Formula  Symmetry  Method  net magnetization [μB/atom]
Sc$_2$O$_3$  R-3m, No. 166  r2SCAN  0.00